Relaxed structures from a DFT study of interstitial Ti in Ge4SeS3 (P-1)

They can include metastable forms and reference structures, such as a clean host or a free molecule. Learned potentials proposed many of the starting structures, and made any amorphous part.

A periodic cell (Ge32S24Se8Ti, charge +2), relaxed in r2SCAN+rVV10 with forces of up to 0.15 eV/Å left:
65
Lattice="2.3529 -11.3034 -0.0003 -11.5463 -0.0593 -0.0006 -3.515 2.8268 -10.6645" pbc="T T T"
Ge -10.143 -4.203 -10.157
Ge -1.531 -7.391 -10.04
Ge -6.813 -7.425 -9.492
Ge -7.906 -1.763 -9.383
Ge -4.634 -4.602 -9.317
Ge -2.303 -1.75 -9.345
Ge -11.425 0.912 -9.348
Ge -5.638 0.958 -9.33
S -12.993 -5.075 -9.198
S -10.309 -2.117 -9.177
S -9.109 -7.985 -9.068
S -3.55 -7.938 -9.123
S -7.016 -5.011 -9.091
S -13.822 0.596 -9.097
S -8.012 0.609 -9.056
Ti -10.797 -6.39 -9.034
S -4.66 -2.172 -9.025
Se -0.51 -7.671 -7.063
S -9.912 -5.153 -7.099
Se -6.388 -7.866 -6.975
S -4.164 -4.985 -6.968
S -10.875 0.505 -6.989
S -5.097 0.674 -6.976
Se -7.522 -2.203 -6.893
Se -1.73 -2.144 -6.92
Ge -1.777 -4.685 -6.773
Ge -3.918 -7.381 -6.659
Ge -7.504 -4.768 -6.747
Ge -10.735 -1.921 -6.732
Ge -8.517 0.928 -6.694
Ge -2.704 1.085 -6.743
Ge -4.996 -1.744 -6.641
Ge -9.904 -7.234 -5.857
Ge -4.055 -9.517 -4.012
Ge -5.307 -3.848 -3.984
Ge -8.783 -1.177 -4.002
Ge -3.089 -1.067 -3.965
Ge -1.879 -6.714 -3.923
Ge -11.039 -3.876 -3.945
Ge -9.796 -9.563 -3.814
Ge -7.62 -6.819 -3.794
Se -5.142 -6.402 -3.764
S -1.694 -9.125 -3.668
S -2.928 -3.476 -3.665
Se -12.093 -0.756 -3.73
Se -6.302 -0.734 -3.719
Se -10.909 -6.389 -3.587
S -8.658 -3.578 -3.608
S -7.445 -9.196 -3.432
S -4.506 -9.182 -1.571
S -2.16 -6.305 -1.552
S -5.745 -3.533 -1.593
S 0.004 -3.455 -1.561
S -9.183 -0.735 -1.568
S -3.452 -0.656 -1.594
S 1.125 -9.176 -1.439
S -8.021 -6.347 -1.36
Ge -1.33 -9.555 -1.284
Ge -4.566 -6.736 -1.278
Ge -2.401 -3.87 -1.304
Ge -11.558 -1.142 -1.29
Ge -6.772 -9.702 -1.173
Ge -8.115 -3.818 -1.226
Ge -5.79 -1.122 -1.216
Ge 1.185 -6.761 -0.661

A periodic cell (Ge32S24Se8Ti, charge +2), relaxed in r2SCAN+rVV10:
65
Lattice="2.3529 -11.3034 -0.0003 -11.5463 -0.0593 -0.0006 -3.515 2.8268 -10.6645" pbc="T T T"
Ge -10.779 -4.669 -10.277
Ge -1.211 -7.497 -9.459
Ge -2.313 -1.65 -9.492
Ge -6.936 -1.597 -9.482
Ge -6.013 0.883 -9.372
Ge -6.684 -7.803 -9.31
S -12.777 -5.097 -9.264
Ge -4.338 -4.802 -9.316
Ge -11.522 0.979 -9.329
S -10.403 -2.145 -9.184
S -9.134 -7.922 -9.144
S -3.547 -7.717 -9.1
Ti -8.637 -3.66 -9.105
S -13.966 0.657 -9.095
S -8.392 0.991 -9.054
S -6.723 -5.109 -8.96
S -4.646 -2.342 -8.982
S -9.504 -4.994 -7.14
Se -0.569 -7.709 -6.976
Se -7.605 -2.215 -6.994
Se -1.799 -2.101 -7.006
S -5.287 0.631 -7.023
S -11.08 0.665 -6.96
S -3.821 -5.022 -6.945
Ge -9.528 -7.429 -6.839
Ge -1.452 -4.587 -6.782
Ge -10.85 -1.727 -6.785
Se -6.333 -7.732 -6.741
Ge -3.729 -7.443 -6.731
Ge -8.674 0.998 -6.691
Ge -2.892 1.053 -6.729
Ge -7.221 -4.733 -6.574
Ge -5.082 -1.725 -6.602
Ge -1.858 -6.808 -4.087
Ge -9.951 -9.537 -4.001
Ge -4.134 -9.505 -4.044
Ge -11.066 -3.872 -3.958
Ge -3.116 -1.084 -3.991
Ge -7.608 -6.839 -3.935
Ge -5.38 -3.828 -3.872
Ge -8.911 -1.128 -3.922
Se -10.912 -6.394 -3.753
Se -12.159 -0.752 -3.753
S -1.757 -9.188 -3.716
S -2.969 -3.507 -3.713
Se -6.405 -0.724 -3.741
S -7.531 -9.206 -3.609
Se -5.164 -6.341 -3.487
S -8.713 -3.519 -3.539
S -2.231 -6.371 -1.666
S -4.592 -9.184 -1.583
S 1.117 -9.163 -1.631
S -0.058 -3.478 -1.586
S -3.501 -0.68 -1.62
S -8.168 -6.344 -1.513
S -5.771 -3.474 -1.517
S -9.315 -0.643 -1.522
Ge -2.405 -3.943 -1.447
Ge -6.942 -9.598 -1.346
Ge -1.264 -9.57 -1.329
Ge -5.858 -1.06 -1.25
Ge 0.931 -6.769 -1.248
Ge -8.142 -3.84 -1.162
Ge -0.208 -1.035 -1.225
Ge -4.47 -6.839 -1.136

A periodic cell (Ge32S24Se8Ti), relaxed in r2SCAN+rVV10 with forces of up to 0.11 eV/Å left:
65
Lattice="2.3529 -11.3034 -0.0003 -11.5463 -0.0593 -0.0006 -3.515 2.8268 -10.6645" pbc="T T T"
Ge -12.655 -7.255 -9.644
Ge -10.347 -4.557 -9.476
Ge -8.085 -1.771 -9.468
Ge -5.778 1.091 -9.49
Ge -6.82 -7.423 -9.411
Ge -2.265 -1.65 -9.369
Ge -11.429 1.09 -9.389
S -12.728 -4.9 -9.278
S -3.499 -7.78 -9.2
Ge -4.426 -4.592 -9.211
S -9.186 -7.815 -9.076
S -6.839 -5.018 -9.072
S -10.466 -2.145 -9.09
S -8.134 0.648 -9.138
S -13.856 0.747 -9.1
S -4.634 -2.19 -9.025
Se -0.628 -7.488 -7.061
S -9.794 -4.982 -7.075
Se -7.581 -2.173 -6.963
S -10.935 0.695 -6.968
S -5.367 0.684 -7.033
Se -6.266 -7.866 -6.911
Ge -3.83 -7.404 -6.866
Se -1.887 -1.734 -6.855
S -3.977 -5.094 -6.827
Ge -9.665 -7.338 -6.675
Ge -7.446 -4.682 -6.717
Ge -10.878 -1.72 -6.697
Ge -2.213 0.832 -6.724
Ge -8.46 0.932 -6.68
Ge -5.1 -1.727 -6.649
Ti -2.046 -8.971 -5.576
Ge -1.831 -4.522 -5.617
Ge -4.448 -9.585 -4.277
Ge -1.816 -6.681 -4.229
Ge -7.77 -6.79 -3.976
Ge -5.385 -3.883 -4.024
Ge -8.894 -1.161 -3.983
Ge -9.991 -9.523 -3.932
Ge -11.051 -4.022 -3.901
Ge -3.222 -0.96 -3.882
Se -5.24 -6.39 -3.802
Se -12.209 -0.753 -3.752
Se -6.405 -0.741 -3.789
S -7.584 -9.177 -3.677
Se -10.917 -6.486 -3.715
S -8.713 -3.565 -3.677
S -2.977 -3.541 -3.689
S -1.289 -9.701 -3.584
S -4.588 -9.203 -1.86
S -2.279 -6.461 -1.874
S -8.013 -6.35 -1.588
S -5.798 -3.537 -1.642
S -0.025 -3.543 -1.565
S -9.289 -0.717 -1.617
S 1.228 -9.224 -1.497
S -3.481 -0.829 -1.454
Ge -6.964 -9.586 -1.37
Ge -4.638 -6.828 -1.379
Ge -2.378 -4.094 -1.373
Ge -8.179 -3.946 -1.311
Ge -0.126 -1.099 -1.285
Ge -1.166 -9.65 -1.181
Ge -5.891 -1.131 -1.248
Ge -10.294 -6.903 -0.905

A periodic cell (Ge32S24Se8Ti, charge -1, atomic moments summing to 0.7 μB), relaxed in r2SCAN+rVV10 with forces of up to 0.11 eV/Å left:
65
Lattice="2.3529 -11.3034 -0.0003 -11.5463 -0.0593 -0.0006 -3.515 2.8268 -10.6645" pbc="T T T"
Ge -12.643 -7.255 -9.611
Ge -10.348 -4.557 -9.475
Ge -8.071 -1.777 -9.468
Ge -5.766 1.084 -9.48
Ge -6.807 -7.438 -9.415
Ge -2.272 -1.638 -9.4
Ge -11.446 1.081 -9.392
S -12.726 -4.885 -9.279
S -3.483 -7.783 -9.195
Ge -4.418 -4.607 -9.221
S -9.179 -7.821 -9.086
S -6.834 -5.031 -9.082
S -10.452 -2.145 -9.097
S -8.138 0.634 -9.135
S -13.879 0.756 -9.097
S -4.62 -2.202 -9.038
Se -0.615 -7.423 -7.051
S -9.77 -4.984 -7.077
Se -7.57 -2.181 -6.964
S -10.94 0.686 -6.983
S -5.367 0.685 -7.044
Se -6.268 -7.88 -6.913
Ge -3.821 -7.412 -6.854
Se -1.882 -1.761 -6.883
S -3.98 -5.099 -6.829
Ge -9.662 -7.347 -6.693
Ge -7.424 -4.686 -6.724
Ge -10.877 -1.717 -6.707
Ge -5.082 -1.684 -6.657
Ge -2.222 0.774 -6.706
Ge -8.454 0.916 -6.674
Ti -2.039 -8.955 -5.592
Ge -1.843 -4.546 -5.577
Ge -4.437 -9.589 -4.282
Ge -1.833 -6.706 -4.209
Ge -7.762 -6.788 -3.986
Ge -5.373 -3.89 -4.023
Ge -8.899 -1.145 -3.982
Ge -10.012 -9.507 -3.926
Ge -11.06 -4.013 -3.896
Ge -3.28 -0.878 -3.908
Se -5.225 -6.4 -3.793
Se -12.236 -0.738 -3.778
Se -6.409 -0.75 -3.776
S -7.587 -9.167 -3.676
Se -10.912 -6.476 -3.703
S -8.726 -3.549 -3.672
S -2.989 -3.535 -3.677
S -1.281 -9.781 -3.587
S -4.582 -9.213 -1.849
S -2.28 -6.454 -1.848
S -8.011 -6.342 -1.591
S -5.795 -3.544 -1.639
S -0.047 -3.521 -1.565
S -9.299 -0.704 -1.617
S 1.241 -9.219 -1.492
Ge -6.965 -9.575 -1.369
Ge -4.631 -6.843 -1.367
Ge -2.402 -4.085 -1.371
S -3.488 -0.829 -1.429
Ge -8.174 -3.942 -1.311
Ge -0.153 -1.074 -1.305
Ge -1.17 -9.647 -1.196
Ge -5.878 -1.137 -1.229
Ge -10.294 -6.898 -0.916

A periodic cell (Ge72S54Se18Ti, charge +2), relaxed in r2SCAN+rVV10:
145
Lattice="6.8548 8.5378 -10.6638 6.9353 8.5062 10.6651 10.3842 -8.4173 -10.6642" pbc="T T T"
S 15.325 -2.069 -17.573
Ge 14.574 1.186 -17.393
Ge 13.151 4.734 -14.673
Ge 18.862 4.873 -14.656
Ge 14.223 -0.922 -14.625
Ge 16.389 1.861 -14.635
S 16.605 -0.535 -14.353
Se 13.246 2.203 -14.409
Se 18.94 2.292 -14.43
S 15.508 5.091 -14.36
S 21.231 5.166 -14.32
S 13.784 -0.599 -12.255
S 16.105 2.262 -12.271
S 12.671 5.012 -12.267
S 18.368 5.086 -12.287
S 11.503 -3.412 -12.222
S 10.321 2.196 -12.236
Ge 11.398 -0.985 -11.952
Ge 10.333 4.636 -12.012
Ge 15.985 4.694 -11.998
Ge 13.73 1.818 -11.911
Ge 18.292 7.515 -11.943
Ge 12.657 7.407 -11.841
Ge 10.35 6.94 -10.664
Ge 10.354 -7.241 -9.686
Ge 9.318 -1.676 -9.426
Ge 15.098 -1.642 -9.423
Ge 11.628 1.164 -9.382
Ge 8.084 3.939 -9.385
Ge 13.889 4.008 -9.43
Ge 19.632 4.028 -9.406
Ge 16.21 6.837 -9.385
Ge 12.843 -4.526 -9.302
Ge 17.401 1.18 -9.35
Ge 21.943 6.829 -9.311
S 10.488 9.461 -9.246
S 10.435 -4.892 -9.082
S 12.733 -2.081 -9.086
S 9.249 0.735 -9.066
S 15.026 0.776 -9.073
S 11.509 3.596 -9.117
S 17.271 3.594 -9.077
S 13.802 6.44 -9.114
S 19.548 6.434 -9.061
S 16.144 9.26 -9.067
S 21.857 9.278 -9.102
S 7.736 6.26 -8.834
Ti 9.572 7.604 -8.307
Se 7.637 9.064 -7.163
S 7.561 -4.949 -7.003
S 6.398 0.668 -6.968
S 12.155 0.754 -7.019
S 16.672 6.424 -7.014
Se 13.21 9.273 -6.952
Se 9.815 -2.089 -6.933
Se 8.613 3.55 -6.917
Se 14.35 3.624 -6.941
Se 20.112 3.595 -6.918
S 10.994 6.39 -6.938
Se 19.013 9.278 -6.932
Ge 11.093 3.934 -6.751
Ge 9.931 -4.611 -6.714
Ge 6.561 -1.733 -6.705
Ge 12.32 -1.657 -6.719
Ge 8.773 1.02 -6.687
Ge 14.519 1.105 -6.709
Ge 5.264 3.907 -6.689
Ge 16.844 4.022 -6.712
Ge 13.403 6.778 -6.747
Ge 19.057 6.751 -6.695
Ge 15.72 9.663 -6.693
Ge 7.238 6.625 -6.395
Ge 9.807 9.921 -5.952
Ge 8.562 -1.013 -3.97
Ge 5.098 1.827 -3.979
Ge 10.921 1.879 -4.001
Ge 15.449 7.558 -3.963
Ge 17.669 10.309 -3.955
Ge 14.228 -0.953 -3.946
Ge 16.633 1.925 -3.927
Ge 7.283 4.599 -3.907
Ge 13.082 4.669 -3.936
Ge 18.837 4.693 -3.93
Ge 9.692 7.511 -3.93
Ge 11.924 10.279 -3.9
Ge 14.242 13.244 -3.938
Se 11.098 -0.645 -3.795
S 7.457 2.2 -3.651
S 13.269 2.266 -3.659
Se 4.022 4.98 -3.715
Se 9.799 5.011 -3.732
Se 15.588 5.042 -3.715
S 17.813 7.915 -3.66
Se 14.395 10.717 -3.725
Se 5.22 -0.697 -3.642
S 18.996 2.282 -3.637
S 12.053 7.895 -3.637
S 16.645 13.58 -3.63
S 2.143 -0.58 -1.629
S 8.327 -0.639 -1.628
S 13.845 -0.577 -1.581
S 4.592 2.193 -1.626
S 10.412 2.215 -1.634
S 6.888 5.048 -1.556
S 12.675 5.064 -1.571
S 9.179 7.838 -1.593
S 14.95 7.89 -1.594
S 11.475 10.706 -1.575
S 13.723 13.547 -1.573
S 16.128 2.249 -1.55
Ge 8.058 1.725 -1.31
Ge 13.712 1.836 -1.289
Ge 2.219 1.924 -1.29
Ge 6.772 7.459 -1.31
Ge 12.574 7.474 -1.266
Ge 11.323 13.141 -1.301
Ge 4.525 4.608 -1.23
Ge 10.309 4.61 -1.236
Ge 16.068 4.687 -1.215
Ge 9.145 10.221 -1.207
Ge 14.883 10.293 -1.221
Ge 13.528 15.944 -1.245
Ge 11.664 1.146 1.248
Ge 6.015 1.16 1.219
Ge 8.255 3.946 1.318
Ge 13.978 3.976 1.304
Ge 10.507 6.771 1.271
Ge 12.811 9.585 1.344
S 5.875 3.553 1.602
S 11.599 3.564 1.605
S 8.138 6.364 1.572
S 13.882 6.392 1.584
S 10.421 9.187 1.587
S 12.661 11.989 1.611
S 8.741 3.529 3.683
Se 5.223 6.382 3.727
S 7.541 9.158 3.658
S 2.964 3.598 3.775
Se 10.982 6.39 3.766
Ge 7.719 6.758 3.925
Ge 9.905 9.5 3.944
Ge 5.368 3.872 3.972
Ge 11.115 3.862 3.974
Ge 9.707 7.406 6.614
Se 6.385 7.82 6.955

A periodic cell (Ge72S54Se18Ti, charge -1, atomic moments summing to 0.8 μB), relaxed in r2SCAN+rVV10:
145
Lattice="6.8548 8.5378 -10.6638 6.9353 8.5062 10.6651 10.3842 -8.4173 -10.6642" pbc="T T T"
Se 17.792 0.957 -17.782
Ge 14.583 1.205 -17.452
Ge 14.292 -0.889 -14.644
Ge 16.488 1.793 -14.623
Ge 13.071 4.797 -14.609
Ge 18.919 4.776 -14.624
Se 13.18 2.286 -14.395
Se 14.308 -3.394 -14.274
S 16.669 -0.611 -14.29
S 15.442 5.118 -14.298
S 21.294 5.1 -14.263
S 13.755 -0.513 -12.299
S 16.093 2.263 -12.255
S 10.207 2.365 -12.258
S 18.373 5.067 -12.264
S 11.28 -3.161 -12.23
S 12.569 5.113 -12.249
Ge 11.335 -0.7 -12.021
Ge 15.995 4.673 -11.959
Ge 10.165 4.752 -11.98
Ge 13.725 1.886 -11.921
Ge 12.507 7.509 -11.867
Ge 18.272 7.473 -11.899
Ge 12.783 -3.927 -10.481
Ge 15.118 -1.568 -9.388
Ge 11.604 1.181 -9.375
Ge 8.122 3.973 -9.396
Ge 13.891 4.016 -9.424
Ge 19.705 3.994 -9.371
Ge 10.389 6.823 -9.411
Ge 16.214 6.817 -9.368
Ge 21.955 6.823 -9.35
Ti 11.906 -6.048 -9.265
S 12.727 -1.906 -9.254
Ge 9.341 -1.707 -9.321
Ge 17.453 1.156 -9.323
S 21.79 9.234 -9.207
S 15.066 0.826 -9.052
S 11.521 3.599 -9.102
S 17.332 3.569 -9.082
S 8.015 6.399 -9.11
S 13.831 6.427 -9.08
S 19.585 6.401 -9.061
S 16.096 9.232 -9.098
S 10.09 -4.595 -8.968
S 9.244 0.782 -9.036
S 10.317 9.229 -8.947
S 6.389 0.69 -6.98
S 12.199 0.689 -7.024
S 5.182 6.386 -6.99
S 10.962 6.391 -7.049
S 16.743 6.384 -7.006
Se 13.171 9.285 -7.019
Se 18.992 9.267 -6.972
S 7.406 -4.934 -6.915
Se 15.525 -2.024 -6.894
Se 8.587 3.644 -6.921
Se 14.385 3.621 -6.93
Se 9.74 -1.947 -6.83
Ge 12.293 -1.741 -6.81
Ge 6.541 -1.716 -6.708
Ge 8.767 1.095 -6.693
Ge 14.542 1.091 -6.686
Ge 5.373 3.975 -6.688
Ge 11.111 4.006 -6.731
Ge 16.894 3.984 -6.723
Ge 13.315 6.773 -6.72
Ge 19.107 6.759 -6.706
Ge 7.552 6.863 -6.748
Ge 15.666 9.642 -6.737
Ge 9.81 -4.522 -6.65
Ge 9.784 9.733 -6.427
Ge 10.749 1.89 -3.965
Ge 13.041 4.662 -3.965
Ge 9.732 7.504 -4.009
Ge 15.422 7.521 -3.999
Ge 11.91 10.236 -3.991
Ge 17.597 10.446 -3.961
Ge 8.41 -1.018 -3.921
Ge 14.241 -1.043 -3.93
Ge 5.011 1.939 -3.915
Ge 16.572 1.909 -3.862
Ge 7.388 4.633 -3.91
Ge 18.755 4.737 -3.907
Se 9.949 4.977 -3.861
Se 14.44 10.564 -3.897
Ge 14.253 13.125 -3.943
Se 15.628 4.978 -3.773
Se 5.102 -0.583 -3.674
Se 10.904 -0.628 -3.706
S 7.387 2.203 -3.678
S 13.127 2.228 -3.686
S 12.084 7.855 -3.709
S 17.792 8.035 -3.718
Se 8.609 10.66 -3.744
S 16.608 13.661 -3.67
Se 16.711 -0.579 -3.562
S 18.913 2.354 -3.402
S 8.004 -0.614 -1.561
S 13.761 -0.589 -1.588
S 10.223 2.255 -1.604
S 7.454 4.923 -1.572
S 12.71 5.015 -1.646
S 15.036 7.738 -1.649
S 9.264 7.852 -1.626
S 11.479 10.601 -1.593
S 13.968 12.959 -1.569
S 2.21 -0.605 -1.48
S 4.55 2.301 -1.511
S 15.888 2.381 -1.532
Ge 7.875 1.821 -1.316
Ge 13.488 1.83 -1.325
Ge 10.091 4.69 -1.31
Ge 6.932 7.257 -1.279
Ge 12.674 7.39 -1.335
Ge 9.131 10.226 -1.258
Ge 14.737 10.481 -1.349
Ge 11.569 12.991 -1.252
Ge 2.293 1.734 -1.173
Ge 15.745 4.998 -1.241
Ge 4.563 4.798 -1.148
Ge 13.62 15.841 -1.068
Ge 16.924 1.098 0.204
Ge 5.792 1.2 1.158
Ge 11.598 1.163 1.221
Ge 8.158 3.933 1.314
Ge 10.498 6.771 1.28
Ge 12.819 9.588 1.33
Ge 13.979 3.926 1.387
S 5.747 3.606 1.558
S 11.533 3.565 1.617
S 8.103 6.357 1.6
S 13.889 6.36 1.596
S 10.417 9.203 1.624
S 12.688 12.022 1.615
S 2.806 3.445 3.509
S 8.654 3.516 3.654
S 7.572 9.154 3.708
Se 10.95 6.404 3.775
Se 9.789 12.044 3.788
Ge 5.146 3.835 3.906
Ge 11.045 3.86 3.958
Ge 7.678 6.737 3.968
Ge 9.949 9.508 3.979
Ge 9.534 7.522 6.771

A periodic cell (Ge72S54Se18Ti, charge +1, atomic moments summing to 0.8 μB), relaxed in r2SCAN+rVV10:
145
Lattice="6.8548 8.5378 -10.6638 6.9353 8.5062 10.6651 10.3842 -8.4173 -10.6642" pbc="T T T"
Ge 14.539 1.245 -17.418
Ge 14.557 -1.167 -15.528
Ge 13.113 4.652 -14.669
Ge 18.851 4.751 -14.656
Ge 16.469 1.761 -14.554
Se 13.258 2.141 -14.365
S 15.483 5.03 -14.364
S 21.218 5.164 -14.361
S 16.573 -0.675 -14.302
Ti 15.649 -1.842 -12.359
S 12.592 5.01 -12.299
S 18.363 5.112 -12.299
S 11.509 -3.427 -12.215
S 13.675 -0.535 -12.221
S 10.315 2.23 -12.237
S 16.116 2.217 -12.198
Ge 10.206 4.646 -11.986
Ge 15.983 4.671 -11.999
Ge 11.319 -1.035 -11.914
Ge 12.556 7.406 -11.928
Ge 18.28 7.537 -11.941
Ge 13.736 1.858 -11.844
Ge 14.996 -1.542 -9.456
Ge 10.505 -7.352 -9.411
Ge 9.298 -1.65 -9.43
Ge 11.626 1.161 -9.373
Ge 17.468 1.322 -9.415
Ge 8.106 3.975 -9.389
Ge 13.899 3.998 -9.398
Ge 19.473 4.195 -9.447
Ge 21.942 6.93 -9.406
Ge 12.75 9.483 -9.396
Ge 12.813 -4.538 -9.345
Ge 16.319 6.734 -9.292
Ge 10.447 6.756 -9.345
S 17.084 4.155 -9.153
S 10.449 -4.927 -9.062
S 12.704 -2.105 -9.106
S 9.248 0.755 -9.051
S 15.061 0.804 -9.099
S 11.507 3.565 -9.078
S 13.885 6.394 -9.055
S 10.363 9.173 -9.063
S 21.902 9.317 -9.105
S 16.077 9.384 -9.101
S 8.051 6.39 -9.033
S 19.597 6.597 -9.038
S 7.574 -4.907 -7.012
S 6.386 0.717 -7.008
S 12.197 0.717 -7.024
Se 20.073 3.673 -6.964
S 5.248 6.328 -6.983
S 10.989 6.361 -6.995
Se 9.815 -2.068 -6.948
Se 8.587 3.592 -6.904
Se 14.359 3.627 -6.91
S 16.7 6.566 -6.87
Se 7.449 9.226 -6.915
Se 13.22 9.261 -6.91
Se 18.968 9.392 -6.924
Ge 16.869 4.127 -6.77
Ge 9.946 -4.582 -6.683
Ge 6.513 -1.681 -6.707
Ge 12.32 -1.675 -6.71
Ge 8.747 1.068 -6.681
Ge 14.556 1.11 -6.704
Ge 5.279 3.865 -6.722
Ge 11.118 3.958 -6.711
Ge 7.666 6.709 -6.667
Ge 13.37 6.728 -6.696
Ge 19.073 6.884 -6.667
Ge 9.967 9.597 -6.698
Ge 15.74 9.705 -6.745
Ge 8.459 -1.093 -3.975
Ge 14.204 -0.964 -3.958
Ge 5.088 1.807 -4.009
Ge 10.834 1.886 -3.98
Ge 16.616 1.953 -3.986
Ge 15.446 7.569 -3.973
Ge 14.239 13.211 -3.986
Ge 7.261 4.484 -3.884
Ge 13.058 4.671 -3.941
Ge 18.903 4.741 -3.912
Ge 9.546 7.529 -3.855
Ge 11.851 10.33 -3.929
Ge 17.677 10.31 -3.931
Se 5.177 -0.716 -3.763
Se 10.969 -0.644 -3.767
Se 16.725 -0.592 -3.791
S 7.468 2.08 -3.698
S 13.204 2.261 -3.675
S 18.993 2.305 -3.666
Se 4.104 5.041 -3.657
Se 9.773 5.012 -3.69
Se 15.579 5.042 -3.722
Se 8.612 10.635 -3.73
Se 14.374 10.693 -3.743
S 16.604 13.569 -3.677
S 11.936 7.933 -3.619
S 17.809 7.915 -3.616
S 2.234 -0.669 -1.599
S 8.073 -0.72 -1.604
S 13.814 -0.57 -1.588
S 4.535 1.97 -1.577
S 10.343 2.181 -1.614
S 16.116 2.227 -1.616
S 12.652 5.074 -1.574
S 14.923 7.895 -1.612
S 11.489 10.792 -1.567
S 13.741 13.557 -1.629
S 6.931 4.734 -1.492
S 9.259 7.967 -1.434
Ge 2.121 1.732 -1.326
Ge 7.961 1.697 -1.333
Ge 13.718 1.853 -1.321
Ge 12.547 7.496 -1.286
Ge 14.873 10.31 -1.259
Ge 11.357 13.198 -1.337
Ge 13.656 15.965 -1.311
Ge 10.286 4.601 -1.236
Ge 16.064 4.637 -1.244
Ge 9.135 10.39 -1.235
Ge 4.758 4.107 -0.669
Ge 7.221 7.649 -0.304
Ge 11.572 1.214 1.234
Ge 8.344 3.736 1.236
Ge 10.602 6.852 1.211
Ge 13.966 4.013 1.283
Ge 12.8 9.667 1.29
S 5.881 3.416 1.538
S 8.176 6.28 1.468
S 11.587 3.637 1.608
S 13.869 6.424 1.582
S 10.429 9.25 1.604
S 12.66 12.082 1.581
S 8.706 3.584 3.644
Se 5.2 6.361 3.619
S 7.574 9.083 3.572
S 2.97 3.478 3.656
Se 10.932 6.461 3.711
Ge 5.313 3.862 3.945
Ge 7.713 6.736 3.883
Ge 11.074 3.936 3.978
Ge 9.898 9.558 3.959
Ge 9.6 7.428 6.7

A periodic cell (Ge72S54Se18Ti, charge +4), relaxed in r2SCAN+rVV10:
145
Lattice="6.8548 8.5378 -10.6638 6.9353 8.5062 10.6651 10.3842 -8.4173 -10.6642" pbc="T T T"
Se 17.879 0.936 -17.769
Ge 14.61 1.197 -17.414
Ge 14.223 -0.84 -14.625
Ge 16.408 1.884 -14.632
Ge 13.073 4.75 -14.647
Ge 18.818 4.852 -14.63
Se 14.368 -3.412 -14.36
Se 13.217 2.221 -14.42
Se 18.932 2.301 -14.357
S 15.446 5.111 -14.356
S 16.601 -0.515 -14.336
S 21.198 5.154 -14.316
S 13.769 -0.529 -12.267
S 16.087 2.294 -12.269
S 12.608 5.036 -12.259
S 18.336 5.074 -12.267
S 10.319 2.221 -12.248
S 11.469 -3.314 -12.126
Ge 15.945 4.71 -11.99
Ge 11.383 -0.782 -11.934
Ge 13.715 1.894 -11.922
Ge 10.236 4.632 -11.938
Ge 12.576 7.437 -11.864
Ge 18.244 7.476 -11.904
Ge 10.015 -7.525 -10.268
Ge 12.902 -3.948 -10.294
Ge 9.253 -1.601 -9.399
Ge 15.228 -1.545 -9.386
Ge 11.612 1.189 -9.356
Ge 8.099 3.967 -9.384
Ge 13.896 4.014 -9.357
Ge 10.446 6.69 -9.369
Ge 17.442 1.211 -9.261
Ge 19.649 3.993 -9.302
Ge 21.96 6.696 -9.327
Ge 16.214 6.828 -9.312
S 10.317 -4.826 -9.185
S 12.817 -1.913 -9.241
S 21.801 9.134 -9.204
S 8.057 6.405 -9.097
S 10.42 9.137 -9.127
S 9.221 0.799 -9.045
S 15.07 0.823 -9.032
S 11.509 3.586 -9.031
S 17.28 3.611 -8.997
S 13.823 6.432 -9.049
S 19.589 6.394 -9.027
S 16.087 9.254 -9.042
S 7.522 -4.956 -7.026
Se 9.785 -2.034 -6.952
S 12.188 0.669 -7.007
S 5.219 6.363 -6.985
S 10.942 6.406 -6.999
Se 15.529 -2.054 -6.911
S 6.364 0.717 -6.945
Se 8.577 3.633 -6.891
Se 14.355 3.631 -6.859
S 16.727 6.427 -6.943
Se 13.142 9.291 -6.933
Se 19.028 9.283 -6.938
Ge 9.889 -4.564 -6.778
Ge 12.304 -1.742 -6.766
Ge 7.606 6.797 -6.763
Ge 6.506 -1.692 -6.661
Ge 8.738 1.099 -6.658
Ge 14.536 1.091 -6.668
Ge 5.375 3.948 -6.687
Ge 11.09 4.017 -6.662
Ge 13.316 6.764 -6.691
Ge 19.109 6.765 -6.667
Ge 15.644 9.679 -6.676
Ge 16.855 4.033 -6.645
Ge 9.672 9.832 -5.918
Ge 8.455 -1.022 -3.966
Ge 5.091 1.82 -4.042
Ge 10.845 1.889 -3.963
Ge 7.268 4.626 -3.955
Ge 17.642 10.316 -3.967
Ge 14.233 13.242 -3.956
Ge 14.164 -0.983 -3.937
Ge 16.619 1.926 -3.862
Ge 13.101 4.648 -3.887
Ge 18.821 4.65 -3.885
Ge 9.645 7.537 -3.88
Ge 15.416 7.525 -3.912
Ge 11.88 10.304 -3.864
Se 5.212 -0.682 -3.703
Se 10.963 -0.64 -3.74
Se 16.709 -0.591 -3.682
Se 9.758 5.027 -3.674
Se 14.366 10.725 -3.692
S 7.424 2.233 -3.642
S 13.222 2.236 -3.61
S 12.007 7.907 -3.601
S 17.795 7.905 -3.631
S 16.601 13.57 -3.64
Se 15.596 5.015 -3.523
S 18.968 2.276 -3.409
S 2.302 -0.69 -1.573
S 8.076 -0.634 -1.581
S 13.771 -0.612 -1.577
S 4.603 2.175 -1.576
S 10.341 2.197 -1.582
S 6.791 5.07 -1.521
S 12.624 5.063 -1.529
S 9.126 7.861 -1.534
S 14.917 7.909 -1.548
S 11.464 10.736 -1.52
S 13.703 13.61 -1.523
S 15.999 2.229 -1.446
Ge 7.968 1.776 -1.27
Ge 4.538 4.545 -1.348
Ge 6.706 7.557 -1.291
Ge 11.26 13.169 -1.278
Ge 13.762 15.928 -1.327
Ge 2.334 1.641 -1.181
Ge 13.511 1.773 -1.243
Ge 10.265 4.607 -1.174
Ge 12.528 7.494 -1.241
Ge 14.876 10.311 -1.188
Ge 9.127 10.248 -1.119
Ge 16 4.687 -0.938
Ge 5.932 1.147 1.231
Ge 11.586 1.153 1.254
Ge 8.179 3.966 1.331
Ge 13.886 4.005 1.313
Ge 10.458 6.804 1.289
Ge 12.79 9.62 1.351
Ti 1.779 2.145 1.584
S 5.765 3.545 1.562
S 11.518 3.573 1.615
S 8.078 6.387 1.613
S 13.828 6.421 1.624
S 10.398 9.222 1.623
S 12.658 12.041 1.62
S 2.822 3.361 3.507
S 8.652 3.548 3.692
S 7.556 9.165 3.75
Se 10.929 6.412 3.785
Se 9.781 12.045 3.84
Ge 5.207 3.793 3.887
Ge 11.033 3.877 3.997
Ge 7.672 6.739 3.972
Ge 9.933 9.512 3.996
Ge 9.671 7.41 6.622
